Calculations on K2Ca4Si8O21 (P-1) with r2SCAN yield a calculated band gap of 5.29 eV. With PBEsol, we obtain for Cr5B2P (I4/mcm) a D_calc of 6.76 g/cm³, an E_hull (compound itself excluded from the hull) of -44 meV atom⁻¹ and a Fermi-level density of states of 1.02 per eV per atom. With r2SCAN, we obtain for NbSi (Pnma) a bulk modulus of 198 GPa. With r2SCAN, we obtain for Mg2SnS4 (Pnma) a cell volume per atom of 21.9 Å³/atom. With r²SCAN+U with independent particles and HSE06's gap, we obtain for Li3Zn3Ti6O16 (P21) (gap: HSE06, wavelength: 589, thickness: 500) a spread of the absorption onset energy E_onset between polarisations of 0.19 eV, an absorption coefficient at 589 nm of 5.54 per μm, a photovoltaic efficiency limit for an absorber thickness of 500 nm of 21.5 % and an ion-clamped dielectric constant within the independent-particle approximation (IPA) of 4.74. Calculations on antiperovskite Cr3GaN with PBEsol yield an enthalpy of formation of -0.35 eV/atom. With HSE06, we obtain for 8H-SiC (P63mc) a calculated band gap of 2.65 eV. Measurements on it find a band gap of 2.86 eV (8H, indirect, exciton gap). Calculations on Rb2K(CO3)F (C2) with r2SCAN yield a bulk modulus of 30 GPa. Calculations on B20 CoSi (P213) with r2SCAN yield a D_calc of 6.86 g/cm³, an E_hull (compound itself excluded from the hull) of -104 meV atom⁻¹, a crystal binding energy relative to isolated atoms of 5.18 eV/atom and a Fermi-level density of states of 0.14 per eV per atom. In experiments on CoSi (P213), the density is 6.57 g/cm³. Calculations on Mn2Rh (I4/mmm) with r2SCAN yield a magnetic moment of 0.00 Bohr magnetons per atom. With r2SCAN, we obtain for half-Heusler MgCuBi (F-43m) a shear modulus of 34 GPa and a Young's modulus E of 88 GPa. With G0W0@r²SCAN (with r²SCAN's spin-orbit coupling added), we obtain for Ca6ZrSe8 (Fm-3m) a calculated Eg^dir (G0W0+SOC) of 3.10 eV and a calculated ΔEg (direct minus fundamental, SOC-corrected G0W0) of 0.00 eV. With a learned potential, at 300 K with vibrations, on a structure that the potential relaxed and DFT didn't, we obtain for La2InGa2 (Cmmm) a vibrationally corrected equilibrium volume at 300 K (machine learning interatomic potential) of 26.27 Å³/atom. Calculations on EuHg3 (P63/mmc) with r2SCAN yield a D_calc of 12.06 g/cm³, an E_hull (compound itself excluded from the hull) of -32 meV atom⁻¹, a crystal binding energy relative to isolated atoms of 1.37 eV/atom and a Fermi-level density of states of 0.57 per eV per atom. With LDA against the same mixture relaxed again, we obtain for LaRh3B2 (P6/mmm) (compare: mixture) a LDA decomposition energy (compound minus competing-phase mixture) of -8 meV atom⁻¹. Calculations on OsGe2 (C2/m) with r2SCAN yield a magnetic moment of 0.00 Bohr magnetons per atom.